Calculated properties

With HSE06 ΔSCF on r²SCAN+rVV10 geometries, we obtain for a Sn atom (in C6H18N3Sn; bonded to 3 N, and to O of the surface) of the adsorbed product of the step O-H* + Sn(NMe2)4 → O-Sn(NMe2)3* + HNMe2 on Si(100)-(2×1) with one OH and one H coadsorbed on each dimer in a non-alternating arrangement along the row (coverage 0.85 per nm²) (remark: not checked against measurements; the surface is metastable, as it has a lower form; the product may have lower forms; less sure, as electrons probably drifted into a level that the hole pulls down) a ΔEB(Sn 3d5/2) relative to Sn bonded to 4 N in gas-phase TDMASn of -0.02 eV. Calculations on a Sn atom (in C4H12N2Sn; bonded to 2 N, and to N of the surface) of reacted Sn(NMe2)4 (split into C4H12N2Sn (on Al and N), C2H6N (on Al and N) and C2H6N (on Al)) on AlN(10-10) (clean surface) (coverage 0.59 per nm²) with PBEsol ΔSCF on r²SCAN+rVV10 geometries (remark: not checked against measurements; other products may be lower) yield a ΔEB(Sn 3d5/2) relative to Sn bonded to 4 N in gas-phase TDMASn of -1.26 eV.